Computed values

Formula, Symmetry, System, Theory, Remark, Result
orthorhombic Sb2Se3, Pnma, "Sn on Se's site, on the 4c site with 3 Sb neighbours at a mean 2.87 Å", DD-RSH-CAM, a charge may not be stable; a lower state may be missing, transition level above valence band (0/-2) 1.13 eV; transition level below conduction band (0/-2) 0.24 eV
a-InGaZnO (In:Ga:Zn = 1:3:6), -, "O atom (bonded to 1 In, 1 Ga and 2 Zn; 3.74 Å from the defect) at interstitial H (charge -1; as a hydroxyl; nearest metals Zn at 2.6 Å, Zn at 2.7 Å, Zn at 2.9 Å, Ga at 3.0 Å and In at 3.2 Å)", DFT (r2SCAN), "not checked against measurements; a learned potential made the glass; it may ionize in a larger cell; metals trap two of the electrons, and in HSE06 such forms are almost never as stable as charge +1; without the cell's charged background, about 0.2 eV higher per unit of positive charge; with the core hole its sign may differ", initial-state O 1s binding-energy shift (relative to its element's mean in the defect-free film) 0.11 eV; initial-state O 1s binding-energy shift (relative to the same atom without the defect) 0.00 eV
SnSSe (Se-Sn-S from the bottom) on ZrSe2 bilayer in AbC BcA stacking, -, "sites lettered from the bottom, anions in capitals, strained to a common lattice", rev-vdW-DF2, not checked against measurements, valence band maximum relative to the vacuum above -6.144 eV; conduction band minimum relative to the vacuum above -5.863 eV
low-density non-crystalline InGaZnO4 (mass density 5.24 g/cm³), -, "O atom (of a hydroxyl; neighbours Ga at 1.88 Å (which has 4 O), Zn at 2.17 Å (4 O); H at 0.972 Å; 0.97 Å from the defect) at interstitial H (charge +1; as a hydroxyl; nearest metals Ga at 2.4 Å, Zn at 2.7 Å, Zn at 2.9 Å, Zn at 2.9 Å and Ga at 3.1 Å), 1 eV broadening, energy scale calibrated to ZnO's measured peak", r²SCAN with a full core hole, not checked against measurements; a learned potential made the glass, peak cross-section of the O K-edge absorption (the only peak) 1.61 Mb
low quartz (SiO2), -, "magnesium–lithium defect pair (Mg_Si–Li_i), charge -1", DFT (r2SCAN), such values missed their lab check, initial-state O 1s binding-energy shift from the perfect crystal (mean over 2 atoms 1.4 Å from the defect's centre) -2.50 eV; initial-state Si 2p binding-energy shift from the perfect crystal (mean over 2 atoms 2.8 Å from the defect's centre) -1.50 eV; initial-state O 1s binding-energy shift from the perfect crystal (mean over 2 atoms 2.8 Å from the defect's centre) -3.16 eV; initial-state O 1s binding-energy shift from the perfect crystal (mean over 2 atoms 3.2 Å from the defect's centre) 0.06 eV; initial-state O 1s binding-energy shift from the perfect crystal (mean over 2 atoms 3.7 Å from the defect's centre) -0.89 eV; initial-state Si 2p binding-energy shift from the perfect crystal (mean over 2 atoms 3.7 Å from the defect's centre) -1.85 eV
"C substituting for Si near the SiO2/4H-SiC interfaces on the (0001) and (000-1) faces, model 3", -, "5.8 Å into the 4H-SiC from interface 1, the Si face, (0001), of 4H-SiC against SiO2, at a site bonded to 4 C", DFT (r2SCAN), one site in one model; shallow levels aren't counted, stable charge across the gap of 4H-SiC 0.00 e
H diffusion along the Σ5 (210)[001] symmetric tilt grain boundary in fcc Al, -, -, RPBE, the same calculation in r2SCAN missed its lab check, segregation energy from its most stable site in bulk Al (negative if bound) -0.28 eV
reaction Ir(MeCp)(chd)* → Ir(cyclo[C(CH2)CHCHCHCH])(chd)* + H* on Ir(211) precovered with 7.7 CO per nm², -, "1.82 nm² cell, chd: 1,3-cyclohexadiene", RPBE//rev-vdW-DF2, any barrier to entering the layer is left out, energy of the transition state relative to the gas-phase reactant 4.18 eV